Relaxed structures from a DFT study of the reaction Si3H8(g) → Si3H7* + H* (dissociative adsorption) at the two atoms of one dimer (bare Si and bare Si) on otherwise Cl-covered Si(001)-2×1

They can include metastable forms, forms that only their symmetry keeps from distorting, and reference structures, such as a clean host or a free molecule. Many lattices were held, and may come from another functional. Learned potentials proposed many of the starting structures, and made any amorphous part.

A slab (14 Cl, 40 H and 115 Si atoms), relaxed in r2SCAN+rVV10 with the first 64 atoms held:
169
Lattice="15.3748 0 0 0 15.3748 0 0 0 27.5" pbc="T T F"
H 1.922 0.789 6
H 5.766 0.789 6
H 9.609 0.789 6
H 13.453 0.789 6
H 1.922 3.055 6
H 5.766 3.055 6
H 9.609 3.055 6
H 13.453 3.055 6
H 1.922 4.633 6
H 5.766 4.633 6
H 9.609 4.633 6
H 13.453 4.633 6
H 1.922 6.899 6
H 5.766 6.899 6
H 9.609 6.899 6
H 13.453 6.899 6
H 1.922 8.476 6
H 5.766 8.476 6
H 9.609 8.476 6
H 13.453 8.476 6
H 1.922 10.742 6
H 5.766 10.742 6
H 9.609 10.742 6
H 13.453 10.742 6
H 1.922 12.32 6
H 5.766 12.32 6
H 9.609 12.32 6
H 13.453 12.32 6
H 1.922 14.586 6
H 5.766 14.586 6
H 9.609 14.586 6
H 13.453 14.586 6
Si 1.922 1.922 6.968
Si 5.766 1.922 6.968
Si 9.609 1.922 6.968
Si 13.453 1.922 6.968
Si 1.922 5.766 6.968
Si 5.766 5.766 6.968
Si 9.609 5.766 6.968
Si 13.453 5.766 6.968
Si 1.922 9.609 6.968
Si 5.766 9.609 6.968
Si 9.609 9.609 6.968
Si 13.453 9.609 6.968
Si 1.922 13.453 6.968
Si 5.766 13.453 6.968
Si 9.609 13.453 6.968
Si 13.453 13.453 6.968
Si 0 1.922 8.327
Si 3.844 1.922 8.327
Si 7.687 1.922 8.327
Si 11.531 1.922 8.327
Si 0 5.766 8.327
Si 3.844 5.766 8.327
Si 7.687 5.766 8.327
Si 11.531 5.766 8.327
Si 0 9.609 8.327
Si 3.844 9.609 8.327
Si 7.687 9.609 8.327
Si 11.531 9.609 8.327
Si 0 13.453 8.327
Si 3.844 13.453 8.327
Si 7.687 13.453 8.327
Si 11.531 13.453 8.327
Si 3.873 0.001 9.682
Si 7.651 -0.001 9.678
Si 11.558 0 9.682
Si 15.344 0 9.681
Si 3.882 3.846 9.688
Si 7.658 3.845 9.685
Si 11.563 3.842 9.68
Si 15.345 3.845 9.685
Si 3.88 7.687 9.684
Si 7.657 7.686 9.686
Si 11.554 7.687 9.684
Si 15.345 7.687 9.683
Si 3.878 11.53 9.685
Si 7.653 11.532 9.68
Si 11.562 11.533 9.678
Si 15.344 11.53 9.683
Si 9.609 11.534 10.948
Si 1.921 0 10.961
Si 9.602 -0.001 10.954
Si 1.925 3.844 10.96
Si 9.613 3.845 10.958
Si 1.925 7.686 10.958
Si 9.608 7.681 10.971
Si 1.923 11.53 10.96
Si 5.763 0.003 11.116
Si 13.452 0 11.111
Si 13.45 3.847 11.118
Si 5.774 3.858 11.131
Si 5.766 7.687 11.125
Si 13.448 7.685 11.11
Si 5.769 11.523 11.125
Si 13.45 11.53 11.114
Si 1.921 1.922 12.283
Si 9.595 1.919 12.27
Si 1.929 5.766 12.281
Si 9.586 5.756 12.296
Si 1.925 9.608 12.28
Si 9.571 9.618 12.271
Si 1.92 13.452 12.281
Si 9.599 13.452 12.27
Si 5.767 1.926 12.512
Si 13.454 1.921 12.507
Si 5.801 5.777 12.541
Si 13.446 5.773 12.518
Si 5.791 9.603 12.529
Si 13.447 9.602 12.508
Si 5.763 13.454 12.508
Si 13.451 13.452 12.508
Si 11.429 1.911 13.735
Si 11.418 9.621 13.737
Si 11.43 13.454 13.746
Si 0.09 1.922 13.763
Si 3.751 1.923 13.761
Si 7.778 1.937 13.768
Si 0.094 5.765 13.755
Si 3.762 5.77 13.761
Si 11.431 5.757 13.78
Si 7.81 5.869 13.822
Si 7.798 9.52 13.8
Si 0.09 9.61 13.755
Si 3.757 9.606 13.759
Si 0.09 13.455 13.761
Si 3.749 13.452 13.761
Si 7.775 13.451 13.758
Si 10.531 7.7 14.772
Si 8.364 11.503 14.944
Si 10.781 11.534 14.937
Si 0.712 0.001 14.974
Si 3.131 0.001 14.971
Si 8.393 0.003 14.968
Si 0.714 3.846 14.97
Si 3.133 3.848 14.97
Si 10.802 3.816 14.954
Si 8.382 3.882 14.963
Si 0.711 7.688 14.961
Si 3.13 7.688 14.975
Si 0.71 11.531 14.965
Si 3.129 11.528 14.969
Si 10.81 15.372 14.962
Si 8.206 7.71 15.303
H 11.378 7.903 16.281
Cl 0.012 0.002 16.911
Cl 7.702 0.002 16.908
Cl 11.581 3.681 16.868
Cl 3.831 3.84 16.907
Cl 0.013 3.856 16.908
Cl 7.736 3.865 16.926
Cl 3.832 7.69 16.912
Cl 15.34 7.688 16.892
Cl 3.831 11.532 16.905
Cl 7.691 11.532 16.898
Cl 11.531 11.511 16.873
Cl 15.365 11.525 16.898
Cl 11.524 15.344 16.895
Cl 3.84 15.372 16.904
H 10.098 6.153 17.381
Si 11.101 7.196 17.669
H 12.437 6.608 17.926
H 9.419 9.721 18.482
H 13.408 9.937 18.889
Si 10.433 8.874 19.151
Si 12.344 9.995 19.918
H 12.023 11.407 20.233
H 9.791 8.118 20.262
H 12.813 9.301 21.143

A slab (14 Cl, 40 H and 115 Si atoms), relaxed in r2SCAN+rVV10 with the first 64 atoms held:
169
Lattice="15.3748 0 0 0 15.3748 0 0 0 27.5" pbc="T T F"
H 1.922 0.789 6
H 5.766 0.789 6
H 9.609 0.789 6
H 13.453 0.789 6
H 1.922 3.055 6
H 5.766 3.055 6
H 9.609 3.055 6
H 13.453 3.055 6
H 1.922 4.633 6
H 5.766 4.633 6
H 9.609 4.633 6
H 13.453 4.633 6
H 1.922 6.899 6
H 5.766 6.899 6
H 9.609 6.899 6
H 13.453 6.899 6
H 1.922 8.476 6
H 5.766 8.476 6
H 9.609 8.476 6
H 13.453 8.476 6
H 1.922 10.742 6
H 5.766 10.742 6
H 9.609 10.742 6
H 13.453 10.742 6
H 1.922 12.32 6
H 5.766 12.32 6
H 9.609 12.32 6
H 13.453 12.32 6
H 1.922 14.586 6
H 5.766 14.586 6
H 9.609 14.586 6
H 13.453 14.586 6
Si 1.922 1.922 6.968
Si 5.766 1.922 6.968
Si 9.609 1.922 6.968
Si 13.453 1.922 6.968
Si 1.922 5.766 6.968
Si 5.766 5.766 6.968
Si 9.609 5.766 6.968
Si 13.453 5.766 6.968
Si 1.922 9.609 6.968
Si 5.766 9.609 6.968
Si 9.609 9.609 6.968
Si 13.453 9.609 6.968
Si 1.922 13.453 6.968
Si 5.766 13.453 6.968
Si 9.609 13.453 6.968
Si 13.453 13.453 6.968
Si 0 1.922 8.327
Si 3.844 1.922 8.327
Si 7.687 1.922 8.327
Si 11.531 1.922 8.327
Si 0 5.766 8.327
Si 3.844 5.766 8.327
Si 7.687 5.766 8.327
Si 11.531 5.766 8.327
Si 0 9.609 8.327
Si 3.844 9.609 8.327
Si 7.687 9.609 8.327
Si 11.531 9.609 8.327
Si 0 13.453 8.327
Si 3.844 13.453 8.327
Si 7.687 13.453 8.327
Si 11.531 13.453 8.327
Si 3.873 0 9.683
Si 7.657 0 9.686
Si 11.559 0 9.684
Si 15.342 0 9.685
Si 3.878 3.845 9.685
Si 7.654 3.842 9.682
Si 11.556 3.843 9.681
Si 15.343 3.842 9.68
Si 3.877 7.687 9.684
Si 7.657 7.688 9.684
Si 11.556 7.687 9.683
Si 15.343 7.687 9.681
Si 3.878 11.53 9.685
Si 7.655 11.533 9.682
Si 11.558 11.532 9.68
Si 15.344 11.533 9.68
Si 1.921 0 10.961
Si 9.609 0 10.968
Si 1.921 3.84 10.956
Si 9.603 3.844 10.961
Si 1.921 7.687 10.957
Si 9.605 7.689 10.967
Si 1.922 11.533 10.957
Si 9.606 11.533 10.959
Si 5.763 0 11.118
Si 13.448 0 11.118
Si 5.769 3.85 11.126
Si 13.449 3.838 11.108
Si 5.767 7.688 11.122
Si 13.45 7.687 11.111
Si 5.77 11.525 11.125
Si 13.45 11.535 11.108
Si 1.921 1.921 12.282
Si 9.609 1.925 12.287
Si 1.918 5.762 12.273
Si 9.594 5.762 12.282
Si 1.921 9.611 12.275
Si 9.602 9.617 12.28
Si 1.921 13.453 12.282
Si 9.609 13.451 12.286
Si 5.76 1.923 12.515
Si 13.444 1.923 12.514
Si 5.779 5.774 12.53
Si 13.444 5.758 12.497
Si 5.78 9.602 12.53
Si 13.445 9.616 12.499
Si 5.761 13.452 12.515
Si 13.445 13.452 12.513
Si 0.082 5.759 13.745
Si 11.431 5.764 13.739
Si 0.084 9.615 13.745
Si 11.434 9.608 13.746
Si 0.087 1.921 13.756
Si 3.745 1.921 13.768
Si 7.776 1.924 13.762
Si 11.434 1.925 13.776
Si 3.746 5.76 13.753
Si 7.793 5.795 13.8
Si 3.749 9.609 13.758
Si 7.8 9.587 13.792
Si 0.088 13.452 13.756
Si 3.746 13.451 13.768
Si 7.777 13.453 13.762
Si 11.435 13.45 13.774
Si 0.688 7.687 14.947
Si 3.101 7.682 14.944
Si 0.701 -0.001 14.969
Si 3.12 -0.001 14.979
Si 8.391 0.002 14.972
Si 10.81 0 14.981
Si 0.701 3.844 14.966
Si 3.12 3.845 14.975
Si 8.389 3.848 14.971
Si 10.809 3.857 14.973
Si 10.846 7.682 14.95
Si 0.703 11.53 14.966
Si 3.122 11.526 14.974
Si 8.396 11.531 14.97
Si 10.815 11.52 14.975
Si 8.434 7.695 15.065
H 11.423 7.676 16.323
Cl 3.809 -0.001 16.918
Cl 7.674 0.002 16.902
Cl 11.496 0.001 16.922
Cl 15.356 -0.001 16.897
Cl 3.813 3.849 16.915
Cl 15.358 3.844 16.895
Cl 7.657 3.853 16.901
Cl 11.498 3.911 16.916
Cl 3.765 7.662 16.894
Cl 15.356 7.688 16.883
Cl 3.819 11.519 16.912
Cl 7.669 11.532 16.905
Cl 11.509 11.482 16.916
Cl 15.362 11.529 16.895
Si 8.407 7.795 17.419
H 9.356 8.924 17.643
H 9.13 6.551 17.809
H 5.782 9.265 18.486
Si 6.624 8.111 18.886
H 5.795 6.883 18.981
H 8.454 9.816 20.81
Si 7.684 8.552 20.923
H 8.622 7.447 21.24
H 6.699 8.679 22.025

A slab (14 Cl, 40 H and 115 Si atoms), relaxed in r2SCAN+rVV10 with the first 64 atoms held:
169
Lattice="15.3748 0 0 0 15.3748 0 0 0 27.5" pbc="T T F"
H 1.922 0.789 6
H 5.766 0.789 6
H 9.609 0.789 6
H 13.453 0.789 6
H 1.922 3.055 6
H 5.766 3.055 6
H 9.609 3.055 6
H 13.453 3.055 6
H 1.922 4.633 6
H 5.766 4.633 6
H 9.609 4.633 6
H 13.453 4.633 6
H 1.922 6.899 6
H 5.766 6.899 6
H 9.609 6.899 6
H 13.453 6.899 6
H 1.922 8.476 6
H 5.766 8.476 6
H 9.609 8.476 6
H 13.453 8.476 6
H 1.922 10.742 6
H 5.766 10.742 6
H 9.609 10.742 6
H 13.453 10.742 6
H 1.922 12.32 6
H 5.766 12.32 6
H 9.609 12.32 6
H 13.453 12.32 6
H 1.922 14.586 6
H 5.766 14.586 6
H 9.609 14.586 6
H 13.453 14.586 6
Si 1.922 1.922 6.968
Si 5.766 1.922 6.968
Si 9.609 1.922 6.968
Si 13.453 1.922 6.968
Si 1.922 5.766 6.968
Si 5.766 5.766 6.968
Si 9.609 5.766 6.968
Si 13.453 5.766 6.968
Si 1.922 9.609 6.968
Si 5.766 9.609 6.968
Si 9.609 9.609 6.968
Si 13.453 9.609 6.968
Si 1.922 13.453 6.968
Si 5.766 13.453 6.968
Si 9.609 13.453 6.968
Si 13.453 13.453 6.968
Si 0 1.922 8.327
Si 3.844 1.922 8.327
Si 7.687 1.922 8.327
Si 11.531 1.922 8.327
Si 0 5.766 8.327
Si 3.844 5.766 8.327
Si 7.687 5.766 8.327
Si 11.531 5.766 8.327
Si 0 9.609 8.327
Si 3.844 9.609 8.327
Si 7.687 9.609 8.327
Si 11.531 9.609 8.327
Si 0 13.453 8.327
Si 3.844 13.453 8.327
Si 7.687 13.453 8.327
Si 11.531 13.453 8.327
Si 3.876 0 9.685
Si 7.658 0.001 9.682
Si 11.564 0.001 9.681
Si 15.348 0 9.68
Si 3.872 3.843 9.683
Si 7.655 3.842 9.678
Si 11.565 3.841 9.678
Si 15.337 3.845 9.686
Si 3.875 7.688 9.684
Si 7.664 7.689 9.683
Si 11.563 7.69 9.685
Si 15.341 7.688 9.682
Si 3.875 11.53 9.685
Si 7.655 11.532 9.681
Si 11.559 11.531 9.684
Si 15.337 11.529 9.688
Si 9.61 3.838 10.946
Si 9.611 0.005 10.957
Si 1.919 3.841 10.959
Si 1.92 7.686 10.958
Si 9.612 7.696 10.968
Si 1.92 11.53 10.961
Si 9.604 11.532 10.959
Si 1.923 15.373 10.962
Si 5.769 0 11.119
Si 13.458 0.001 11.111
Si 5.766 3.843 11.114
Si 13.446 3.853 11.125
Si 5.772 7.691 11.113
Si 13.454 7.687 11.12
Si 5.768 11.529 11.121
Si 13.443 11.52 11.127
Si 1.922 1.921 12.283
Si 9.613 1.926 12.277
Si 1.917 5.763 12.278
Si 9.652 5.756 12.261
Si 1.918 9.607 12.281
Si 9.635 9.621 12.296
Si 1.925 13.451 12.284
Si 9.615 13.458 12.27
Si 5.769 1.924 12.516
Si 13.456 1.921 12.507
Si 5.768 5.77 12.506
Si 13.422 5.774 12.528
Si 5.775 9.604 12.523
Si 13.42 9.598 12.531
Si 5.771 13.451 12.517
Si 13.458 13.454 12.504
Si 7.805 5.745 13.719
Si 11.445 13.455 13.746
Si 0.092 1.921 13.763
Si 3.752 1.92 13.763
Si 7.787 1.928 13.764
Si 11.444 1.927 13.754
Si 0.08 5.761 13.752
Si 3.75 5.763 13.755
Si 11.415 5.865 13.801
Si 11.417 9.507 13.815
Si 0.08 9.608 13.753
Si 3.751 9.605 13.762
Si 7.793 9.625 13.785
Si 0.094 13.449 13.763
Si 3.754 13.452 13.766
Si 7.793 13.455 13.759
Si 8.682 7.67 14.746
Si 10.862 3.877 14.936
Si 10.88 11.508 14.938
Si 3.129 -0.001 14.977
Si 8.409 0.004 14.968
Si 10.826 0.002 14.966
Si 0.712 3.846 14.972
Si 3.131 3.844 14.968
Si 8.446 3.852 14.954
Si 0.692 7.684 14.959
Si 3.108 7.68 14.959
Si 0.713 11.523 14.972
Si 3.132 11.526 14.969
Si 8.461 11.55 14.973
Si 0.71 15.372 14.973
Si 10.997 7.679 15.308
H 7.831 7.438 16.226
Cl 3.827 0.003 16.914
Cl 7.7 0.026 16.903
Cl 11.522 0.008 16.904
Cl 0.026 3.84 16.913
Cl 3.849 3.849 16.9
Cl 7.749 3.938 16.901
Cl 11.558 3.855 16.881
Cl 3.771 7.651 16.917
Cl 15.353 7.679 16.892
Cl 0.03 11.517 16.914
Cl 3.855 11.511 16.902
Cl 7.798 11.625 16.933
Cl 11.618 11.585 16.867
Cl 0.003 15.364 16.907
H 6.453 9.012 17.34
Si 7.42 7.942 17.66
H 6.73 6.724 18.143
H 10.046 9.608 18.112
H 11.911 6.707 18.616
Si 9.33 8.546 18.852
H 9.903 5.452 19.166
Si 10.664 6.701 19.411
H 8.721 9.138 20.079
H 10.984 6.794 20.858

A slab (14 Cl, 40 H and 115 Si atoms), relaxed in r2SCAN+rVV10 with the first 64 atoms held:
169
Lattice="15.3748 0 0 0 15.3748 0 0 0 27.5" pbc="T T F"
H 1.922 0.789 6
H 5.766 0.789 6
H 9.609 0.789 6
H 13.453 0.789 6
H 1.922 3.055 6
H 5.766 3.055 6
H 9.609 3.055 6
H 13.453 3.055 6
H 1.922 4.633 6
H 5.766 4.633 6
H 9.609 4.633 6
H 13.453 4.633 6
H 1.922 6.899 6
H 5.766 6.899 6
H 9.609 6.899 6
H 13.453 6.899 6
H 1.922 8.476 6
H 5.766 8.476 6
H 9.609 8.476 6
H 13.453 8.476 6
H 1.922 10.742 6
H 5.766 10.742 6
H 9.609 10.742 6
H 13.453 10.742 6
H 1.922 12.32 6
H 5.766 12.32 6
H 9.609 12.32 6
H 13.453 12.32 6
H 1.922 14.586 6
H 5.766 14.586 6
H 9.609 14.586 6
H 13.453 14.586 6
Si 1.922 1.922 6.968
Si 5.766 1.922 6.968
Si 9.609 1.922 6.968
Si 13.453 1.922 6.968
Si 1.922 5.766 6.968
Si 5.766 5.766 6.968
Si 9.609 5.766 6.968
Si 13.453 5.766 6.968
Si 1.922 9.609 6.968
Si 5.766 9.609 6.968
Si 9.609 9.609 6.968
Si 13.453 9.609 6.968
Si 1.922 13.453 6.968
Si 5.766 13.453 6.968
Si 9.609 13.453 6.968
Si 13.453 13.453 6.968
Si 0 1.922 8.327
Si 3.844 1.922 8.327
Si 7.687 1.922 8.327
Si 11.531 1.922 8.327
Si 0 5.766 8.327
Si 3.844 5.766 8.327
Si 7.687 5.766 8.327
Si 11.531 5.766 8.327
Si 0 9.609 8.327
Si 3.844 9.609 8.327
Si 7.687 9.609 8.327
Si 11.531 9.609 8.327
Si 0 13.453 8.327
Si 3.844 13.453 8.327
Si 7.687 13.453 8.327
Si 11.531 13.453 8.327
Si 3.876 0 9.685
Si 7.658 -0.001 9.683
Si 11.562 -0.001 9.682
Si 15.346 0 9.681
Si 3.874 3.845 9.685
Si 7.654 3.843 9.681
Si 11.558 3.843 9.682
Si 15.337 3.846 9.687
Si 3.874 7.686 9.684
Si 7.664 7.686 9.684
Si 11.562 7.685 9.684
Si 15.341 7.687 9.682
Si 3.873 11.531 9.683
Si 7.654 11.533 9.679
Si 11.563 11.534 9.678
Si 15.337 11.53 9.686
Si 9.609 11.539 10.947
Si 1.923 0 10.961
Si 1.92 3.844 10.96
Si 9.604 3.841 10.957
Si 1.92 7.688 10.959
Si 9.612 7.681 10.968
Si 1.919 11.532 10.958
Si 9.61 15.37 10.962
Si 5.768 0 11.12
Si 5.767 3.846 11.121
Si 13.443 3.855 11.125
Si 5.77 7.684 11.113
Si 13.453 7.688 11.119
Si 5.765 11.531 11.116
Si 13.444 11.523 11.124
Si 13.455 15.373 11.111
Si 1.923 1.923 12.282
Si 9.614 1.919 12.274
Si 1.918 5.767 12.282
Si 9.637 5.754 12.29
Si 1.917 9.611 12.278
Si 9.649 9.621 12.261
Si 9.613 13.448 12.284
Si 1.922 13.453 12.282
Si 5.769 1.924 12.518
Si 13.455 1.921 12.503
Si 5.772 5.771 12.522
Si 13.418 5.776 12.529
Si 5.766 9.603 12.509
Si 13.418 9.602 12.526
Si 5.767 13.45 12.517
Si 13.449 13.452 12.508
Si 0.077 9.613 13.748
Si 7.803 9.629 13.722
Si 0.091 1.924 13.76
Si 3.751 1.922 13.765
Si 7.79 1.923 13.762
Si 11.445 1.921 13.751
Si 0.078 5.765 13.75
Si 3.749 5.77 13.765
Si 7.795 5.754 13.776
Si 11.415 5.87 13.811
Si 11.412 9.513 13.801
Si 3.747 9.612 13.76
Si 7.783 13.448 13.768
Si 11.442 13.444 13.767
Si 0.09 13.453 13.757
Si 3.749 13.455 13.765
Si 8.686 7.704 14.742
Si 10.877 3.871 14.938
Si 0.705 0 14.969
Si 3.124 0.001 14.976
Si 8.406 -0.001 14.972
Si 10.824 0 14.971
Si 0.709 3.849 14.97
Si 3.128 3.847 14.97
Si 8.461 3.834 14.966
Si 0.686 7.69 14.956
Si 3.1 7.695 14.962
Si 0.703 11.528 14.967
Si 3.123 11.532 14.971
Si 8.437 11.523 14.957
Si 10.854 11.494 14.951
Si 11 7.697 15.303
H 7.814 7.896 16.228
Cl 3.819 0.003 16.915
Cl 15.364 0.001 16.899
Cl 0.019 3.848 16.91
Cl 7.799 3.796 16.931
Cl 11.598 3.801 16.875
Cl 3.849 3.857 16.903
Cl 3.747 7.726 16.927
Cl 15.342 7.689 16.887
Cl 7.729 11.441 16.901
Cl 3.835 11.531 16.907
Cl 11.52 11.496 16.906
Cl 15.37 11.534 16.901
Cl 7.697 15.367 16.907
Cl 11.513 15.373 16.912
H 6.401 6.371 17.376
Si 7.373 7.443 17.67
H 10.131 5.981 17.981
H 6.697 8.675 18.136
Si 9.271 6.809 18.856
H 9.977 8.047 19.269
H 7.776 4.38 20.204
Si 8.499 5.578 20.692
H 9.642 5.164 21.541
H 7.572 6.415 21.493

A slab (14 Cl, 40 H and 115 Si atoms), relaxed in r2SCAN+rVV10 with the first 64 atoms held:
169
Lattice="15.3748 0 0 0 15.3748 0 0 0 27.5" pbc="T T F"
H 1.922 0.789 6
H 5.766 0.789 6
H 9.609 0.789 6
H 13.453 0.789 6
H 1.922 3.055 6
H 5.766 3.055 6
H 9.609 3.055 6
H 13.453 3.055 6
H 1.922 4.633 6
H 5.766 4.633 6
H 9.609 4.633 6
H 13.453 4.633 6
H 1.922 6.899 6
H 5.766 6.899 6
H 9.609 6.899 6
H 13.453 6.899 6
H 1.922 8.476 6
H 5.766 8.476 6
H 9.609 8.476 6
H 13.453 8.476 6
H 1.922 10.742 6
H 5.766 10.742 6
H 9.609 10.742 6
H 13.453 10.742 6
H 1.922 12.32 6
H 5.766 12.32 6
H 9.609 12.32 6
H 13.453 12.32 6
H 1.922 14.586 6
H 5.766 14.586 6
H 9.609 14.586 6
H 13.453 14.586 6
Si 1.922 1.922 6.968
Si 5.766 1.922 6.968
Si 9.609 1.922 6.968
Si 13.453 1.922 6.968
Si 1.922 5.766 6.968
Si 5.766 5.766 6.968
Si 9.609 5.766 6.968
Si 13.453 5.766 6.968
Si 1.922 9.609 6.968
Si 5.766 9.609 6.968
Si 9.609 9.609 6.968
Si 13.453 9.609 6.968
Si 1.922 13.453 6.968
Si 5.766 13.453 6.968
Si 9.609 13.453 6.968
Si 13.453 13.453 6.968
Si 0 1.922 8.327
Si 3.844 1.922 8.327
Si 7.687 1.922 8.327
Si 11.531 1.922 8.327
Si 0 5.766 8.327
Si 3.844 5.766 8.327
Si 7.687 5.766 8.327
Si 11.531 5.766 8.327
Si 0 9.609 8.327
Si 3.844 9.609 8.327
Si 7.687 9.609 8.327
Si 11.531 9.609 8.327
Si 0 13.453 8.327
Si 3.844 13.453 8.327
Si 7.687 13.453 8.327
Si 11.531 13.453 8.327
Si 3.875 0 9.683
Si 7.66 0 9.685
Si 11.561 -0.001 9.683
Si 15.343 0 9.682
Si 3.874 3.845 9.685
Si 7.655 3.842 9.68
Si 11.563 3.842 9.68
Si 15.339 3.845 9.686
Si 3.873 7.687 9.683
Si 7.662 7.687 9.683
Si 11.563 7.687 9.683
Si 15.34 7.687 9.682
Si 3.875 11.53 9.685
Si 7.654 11.534 9.679
Si 11.56 11.533 9.681
Si 15.338 11.531 9.683
Si 1.921 0.001 10.96
Si 1.92 3.845 10.961
Si 9.608 3.835 10.95
Si 1.92 7.687 10.958
Si 9.611 7.685 10.963
Si 1.919 11.533 10.956
Si 9.604 11.536 10.952
Si 9.611 15.37 10.967
Si 5.767 -0.001 11.118
Si 13.452 0.001 11.116
Si 5.768 3.846 11.119
Si 13.446 3.853 11.125
Si 5.769 7.687 11.111
Si 13.453 7.688 11.12
Si 5.769 11.53 11.119
Si 13.448 11.528 11.12
Si 1.92 1.923 12.282
Si 9.617 1.921 12.281
Si 1.919 5.767 12.283
Si 9.641 5.751 12.271
Si 1.916 9.612 12.275
Si 9.636 9.616 12.271
Si 9.612 13.447 12.287
Si 1.92 13.453 12.28
Si 5.764 1.923 12.513
Si 13.448 1.925 12.511
Si 5.771 5.774 12.516
Si 13.422 5.774 12.528
Si 5.773 9.601 12.515
Si 13.427 9.608 12.519
Si 5.767 13.451 12.517
Si 13.448 13.454 12.51
Si 7.803 5.759 13.748
Si 0.089 1.924 13.76
Si 3.749 1.923 13.763
Si 7.783 1.917 13.755
Si 11.441 1.934 13.771
Si 0.081 5.769 13.754
Si 3.752 5.769 13.764
Si 11.415 5.865 13.8
Si 11.419 9.53 13.782
Si 0.081 9.611 13.75
Si 3.749 9.616 13.752
Si 7.801 9.614 13.756
Si 7.782 13.445 13.77
Si 11.441 13.448 13.771
Si 0.089 13.453 13.758
Si 3.748 13.455 13.761
Si 8.702 7.686 14.769
Si 8.428 3.838 14.946
Si 0.707 0.001 14.97
Si 3.125 0.001 14.973
Si 10.822 0.003 14.975
Si 0.705 3.85 14.968
Si 3.123 3.847 14.969
Si 10.845 3.886 14.956
Si 0.701 7.691 14.963
Si 3.118 7.698 14.956
Si 0.706 11.529 14.966
Si 3.124 11.533 14.968
Si 8.433 11.522 14.968
Si 10.852 11.496 14.954
Si 8.404 15.372 14.973
Si 11.038 7.708 15.271
H 7.81 7.635 16.277
Cl 3.826 -0.001 16.91
Cl 11.512 0.004 16.917
Cl 0.008 3.846 16.905
Cl 3.82 3.846 16.912
Cl 7.669 3.82 16.884
Cl 11.497 3.881 16.918
Cl 3.834 7.735 16.897
Cl 15.367 7.691 16.898
Cl 7.709 11.443 16.906
Cl 0.005 11.528 16.902
Cl 3.83 11.533 16.905
Cl 11.525 11.488 16.907
Cl 0.001 15.371 16.904
Cl 7.693 15.368 16.907
H 9.438 6.24 17.413
Si 8.455 7.307 17.688
H 9.117 8.581 18.046
H 5.678 5.915 18.247
Si 6.716 6.569 19.073
H 6.139 7.733 19.791
H 9.182 4.878 20.138
H 7.082 3.694 20.322
Si 7.748 5.006 20.496
H 7.637 5.444 21.908
